Computed values

Compound  Symmetry  Functional  Result
NiV2S4  Fd-3m  DFT (r2SCAN)  μ_0M_s 0.20 T; P(EF) 95 %
RbCdTiCl6  Cc  r²SCAN+U+rVV10  μ_0M_s 0.044 T
Cs2Pu2O7  C2/m  DFT (r2SCAN)  μ_0M_s 0.22 T
FeRu2(CO)6Cl6·8H2O  P-1  r²SCAN+U+rVV10  μ_0M_s 0.082 T
Al2VO5  Cmcm  r²SCAN+U  μ_0M_s 0.15 T
Ti3Cu3N  Fd-3m  DFT (r2SCAN)  μ_0M_s 0.081 T; P(EF) 33 %
Eu3Rh4Al12  P63/mmc  DFT (r2SCAN)  μ_0M_s 0.77 T; P(EF) 64 %
LaEuZr2O7  Imma  DFT (r2SCAN)  μ_0M_s 0.45 T